{"compound": "GeSb2S4", "system": "sheet, -1.2% uniaxial strain in its plane, at right angles to a shortest lattice vector", "method": "rev-vdW-DF2", "remark": "doubtful: the gap is so narrow that the bands may be crossed or inverted", "theoretical bandgap energy [eV]": 0.14}
{"compound": "monoclinic Si3C", "space_group": "P2_1/m, No. 11", "method": "MS2", "remark": "doubtful: it includes the strain energy of another functional's geometry", "E_form [eV atom⁻¹]": 0.69}
{"compound": "Al2GaAs3", "space_group": "I-4m2", "system": "+1% biaxial strain in the (110) plane", "method": "GFN1-xTB (tight binding)", "strain energy Es [meV atom⁻¹]": 1.100, "mean in-plane normal stress in the tension-positive convention [GPa]": 0.769}
{"compound": "PtCuAl4", "space_group": "Cmmm", "method": "DFT (PBEsol)", "E_form [eV atom⁻¹]": -0.34}